Simulation summary

4H-carborundum, S_C-V_Si, 4H polytype, charge -1, spin 1/2, on the hexagonal site of C and the quasi-cubic site of Si, about C1 symmetry, nucleus: Si with 4 C at 1.85 to 1.89 Å, 1.85 Å from the atom with the most spin by PBEsol on HSE06 geometries → net spin on the atom (in its Voronoi cell) 0.018 electrons
freestanding (101)-oriented tetragonal ZrO₂ (P42/nmc) thin film with a thickness of 6 cation layers, indexed on a 3.6 × 3.6 × 5.2 Å cell, with 2 H2O taken up on each face, doped with 1 La for Zr and 1 interstitial H per 45 Å² cell, dopants in the middle layers by PBEsol on r2SCAN+rVV10 geometries (remark: not checked against measurements; sensitive to the arrangement of H) → magnitude of the change on doping in the vacuum-level step 0.55 eV
O-covered Ta(110) at a coverage of 3.3 O atoms/nm², starting from the clean surface, removal of one surface atom as TaO2(g), cell area 0.92 nm² by r2SCAN+rVV10 (remark: not checked against measurements; an upper bound) → removal energy (at the easiest site found, with any ligands taken from the surface) 10.59 eV
β-Ga2O3 (C2/m), P on O's site, charge -1, at a 3-fold site of O, Cs symmetry, atom: the defect's P, with 5 Ga as neighbours by r²SCAN → on-site force constant (stiffest axis, with all other atoms held) 25.8 eV/Å², on-site force constant (middle axis, with all other atoms held) 15.8 eV/Å², on-site force constant (softest axis, with all other atoms held) 14.0 eV/Å²